First-principles data

## monoclinic SrAg6Al4Ge2O12 (Cm)
r2SCAN meta-GGA results
633 nm reflectivity contrast between light polarizations: 60 points
average interband ε2 from 800 to 2500 nm: 0.0
average 700–1350 nm optical absorption per particle volume for a small spherical nanoparticle in water: 38.5 μm² per μm³
average 400–700 nm optical absorption per particle volume for a small spherical nanoparticle in water: 4.7 μm² per μm³

## (170)-oriented orthorhombic TaW2B surface (Cmcm)
DFT (PBEsol) results
work function φ: 4.84 eV

## orthorhombic Cs2Ge4O9 (P2_12_12_1)
r2SCAN0, of the electrons alone, at long wavelengths results
refr. index: 1.647
optical anisotropy Δn: 0.006

## Cd6InSb4I3 (R3), temperature: 300, grain: 50
r2SCAN+rVV10 results
phonon thermal conductivity κph in the direction where it is highest, from the Boltzmann equation with r2SCAN at room temperature: 0.64 W m⁻¹ K⁻¹
directionally averaged lattice thermal conductivity κl at room temperature for a monoisotopic composition (Peierls–Boltzmann equation, r2SCAN): 0.63 W m⁻¹ K⁻¹
four-phonon contribution to the total scattering rate of heat-carrying phonons at room temperature (BTE, r2SCAN): 31.3 %
phonon MFP at 50% of cumulative κL at room temperature from the Boltzmann transport equation with r2SCAN: 40.6 nm
a-axis lattice thermal conductivity at room temperature (r2SCAN, phonon BTE): 0.64 W m⁻¹ K⁻¹
κph(300 K) parallel to b from the Peierls–Boltzmann equation at the r²SCAN level: 0.64 W m⁻¹ K⁻¹

## RbSrBiO3 (P213)
DD-r2SCANH with spin-orbit coupling results
calculated VBM–CBM gap: 6.18 eV

## CuMoO4 (C2/c)
r2SCAN+U results
remark: the magnetic order is undecided
energy of the lowest non-ferromagnetic order relative to the ferromagnetic state: 0.0 meV per magnetic atom

## orthorhombic Ho4CSe3 (Cmmm)
anisotropic Eliashberg theory in r2SCAN results
anisotropic Eliashberg Tc (r2SCAN): 0.2 K

## triclinic Tl3Cu2V2O8 (P-1)
r2SCAN+U results
total magnetic moment per atom: 0.00 μ_B/atom

## cubic LiCu12Al16 (I-43m)
r2SCAN meta-GGA results
charge-current spin polarization Pj (majority spin positive): 0.00 %
ħω_p (minimum over directions): 4.78 eV
max. eigenvalue of the ωp tensor: 4.78 eV
resistivity × mean free path (ρλ): 15.6 10⁻¹⁶ Ω m²
resistivity–mean free path product along the most favorable axis: 15.6 10⁻¹⁶ Ω m²
highest ρλ among the transport axes: 15.6 10⁻¹⁶ Ω m²

## paramontroseite VO2 (Pnma)
r2SCAN meta-GGA results
largest local moment: 0.85 Bohr magnetons
net magnetization: 0.37 T
absolute DOS spin polarization at EF: 100 %
energy of the lowest non-ferromagnetic order relative to the ferromagnetic state: 14 meV per magnetic atom

## cubic La2Hf2O7 (Fd-3m), temperature: 300
Boltzmann equation in PET-MAD, on a structure that the potential relaxed and DFT didn't results
wave-like tunneling fraction of κL at room temperature from the Boltzmann transport equation with a machine learning potential: 22.12 %
τ_4ph⁻¹/τ_tot⁻¹ for heat-carrying phonons at room temperature (machine-learned potential, Boltzmann equation): 11.5 %
phonon MFP at 50% of cumulative κL at room temperature from the Boltzmann transport equation with an MLIP: 11.2 nm
lattice thermal conductivity along the a axis at room temperature from the Boltzmann transport equation with a machine learning interatomic potential: 2.61 W m⁻¹ K⁻¹
lattice thermal conductivity along the b axis at room temperature from the Boltzmann transport equation with a machine-learning potential: 2.61 W m⁻¹ K⁻¹
c-axis κ_lat at room temperature from Boltzmann transport with a machine-learned force field: 2.61 W m⁻¹ K⁻¹

## monoclinic Pb4Hf3TiO12 (Pm), gap: G0W0, wavelength: 532, height: 106
r2SCAN with the gap of G0W0@r2SCAN, with independent particles results
max. principal RI (λ = 532 nm): 2.38

## tetragonal Y5GaSe4 (I4/m)
r2SCAN+rVV10 results
heat of formation: -1.85 eV/atom

## tetragonal Li2Zn3Ge3O4N4 (P-4), temperature: 300
Boltzmann equation in PET-MAD, on a structure that the potential relaxed and DFT didn't results
wave-like tunneling fraction of κL at room temperature from the Boltzmann transport equation with a machine learning potential: 0.76 %
τ_4ph⁻¹/τ_tot⁻¹ for heat-carrying phonons at room temperature (machine-learned potential, Boltzmann equation): 3.0 %
phonon MFP at 50% of cumulative κL at room temperature from the Boltzmann transport equation with an MLIP: 130.8 nm
lattice thermal conductivity along the a axis at room temperature from the Boltzmann transport equation with a machine learning interatomic potential: 31.47 W m⁻¹ K⁻¹
lattice thermal conductivity along the b axis at room temperature from the Boltzmann transport equation with a machine-learning potential: 31.47 W m⁻¹ K⁻¹
c-axis κ_lat at room temperature from Boltzmann transport with a machine-learned force field: 9.34 W m⁻¹ K⁻¹

## monoclinic Sr4Si4C3 (P2_1), temperature: 300
Boltzmann equation in r2SCAN results
BTE-calculated mean phonon thermal conductivity κph at room temperature using the r²SCAN functional: 0.70 W m⁻¹ K⁻¹
κ_lat along the lowest-conductivity axis (T = 300 K, BTE, r²SCAN): 0.55 W m⁻¹ K⁻¹
r2SCAN Boltzmann-transport lattice thermal conductivity anisotropy (highest/lowest direction) at room temperature: 1.81
r2SCAN average phonon linewidth-to-frequency ratio at room temperature: 4.5 %
r2SCAN coherence fraction κC/(κP + κC) at room temperature: 35 %

## tetragonal Li5Sc4NbRh4CdSn5 (I-4)
r2SCANh results
mean atomic volume: 16.9 Å^3/atom

## BiScS3 (P21/m)
r2SCAN+rVV10 results
shear modulus μ: 20 GPa
Young's modulus: 51 GPa

## monoclinic Zn2Si5O12 (P2_1)
r2SCAN meta-GGA results
remark: without LO-TO splitting
highest Γ-point phonon frequency: 1219 cm^-1

## monoclinic LiAgTiO3 (C2/m)
HSE06 hybrid DFT results
mean atomic volume: 11.1 Å^3/atom

## monoclinic Ca3Al2As4 (C2/c)
r2SCAN meta-GGA results
phonon thermal conductivity κph in the direction where it is highest, from the Boltzmann equation with r2SCAN at room temperature: 2.35 W m⁻¹ K⁻¹

## MnTiSiO5 (C2/c)
r2SCAN+U results
calculated direct band gap: 2.73 eV

## cubic P (I2_13)
r2SCAN meta-GGA results
total magnetic moment per atom: 0.00 μ_B/atom

## tetragonal Li2ZnGeSe4 (I-4), window: 150 450
HSE06 hybrid DFT results
Raman shift of the strongest line from 150 to 450 cm⁻¹ calculated with HSE06: 211 cm^-1
absolute Raman efficiency of the dominant line in the 150 to 450 cm⁻¹ window at the HSE06 level: 931.4 10⁻⁹ per cm and steradian
total Raman scattering efficiency in the 150–450 cm⁻¹ range (HSE06, LO modes excluded): 1575.9 10⁻⁹ per cm and steradian
integrated intensity of the strongest Raman peak between 150 and 450 cm⁻¹ relative to the whole spectrum (HSE06): 40 %
HSE06 maximum zone-center phonon frequency without the non-analytical term correction: 353 cm^-1

## monoclinic HBO2 (P2_1)
r2SCAN meta-GGA results
hydrostatic piezoelectric coefficient dh: 2.5 pC/N
algebraically smallest principal piezoelectric strain constant under a polar-axis field: -1.2 pC/N
highest piezoelectric charge constant in shear: 7.9 pC/N
highest piezoelectric coupling k² for thickness-shear vibration: 10.8 %
clamped-film sensing figure of merit: 8.6 GV/m

## CaTi3O7 (C2/c)
r2SCANh results
remark: without LO-TO splitting
highest Γ-point phonon frequency: 872 cm^-1

## tetragonal NaInSb2 (P-42_1m)
HSE06 hybrid DFT results
calculated direct band gap: 1.24 eV

## orthorhombic ZnGaON (Pmc2_1)
derived from AMSET without the carriers' screening of phonons (r2SCAN's bands fitted to HSE06's, with spin-orbit coupling), and from the phonons' Boltzmann equation (r2SCAN) results
peak n-type ZT at 600 K with the lattice thermal conductivity scaled from 300 K: 0.010

## K6Mg3As4S13 (R3c), temperature: 300
Boltzmann equation in PET-MAD, on a structure that the potential relaxed and DFT didn't results
orientationally averaged κph at room temperature from the BTE with MLIP force constants: 0.33 W m⁻¹ K⁻¹
lattice thermal conductivity along the most conductive direction at room temperature from the Boltzmann transport equation with a machine-learned potential: 0.36 W m⁻¹ K⁻¹
min. principal κL (300 K, BTE, MLIP): 0.32 W m⁻¹ K⁻¹
κL anisotropy (max/min) at room temperature from the phonon BTE with an ML potential: 1.13
average isotopically pure lattice thermal conductivity at room temperature (BTE, machine-learning potential): 0.34 W m⁻¹ K⁻¹
average phonon linewidth as a percentage of frequency at room temperature from a BTE calculation with a machine learning potential (MLP): 7.27 %

## tetragonal CaCu2O2 (I4_1/amd)
r2SCAN+U results
highest zone-centre vibrational wavenumber excluding the longitudinal-optical (LO) shift: 623 cm^-1
fraction of the total IR intensity in the strongest line: 31 %
integrated intensity of the strongest infrared band: 687 km/mol per formula unit
summed intensity of all IR-active modes per unit volume: 33.95 km/mol per Å³

## (105)-oriented tetragonal Hg3Cd3In surface (I4mm)
r2SCAN meta-GGA results
specific surface energy: 0.43 J m-2

## (111)-oriented tetragonal DyNiB4 surface (I4/mmm), treated as non-magnetic
r2SCAN meta-GGA results
work function φ: 4.24 eV

## (21-30)-oriented hexagonal KYHf3CN4 surface (P6_3mc)
r2SCAN meta-GGA results
work function φ: 2.79 eV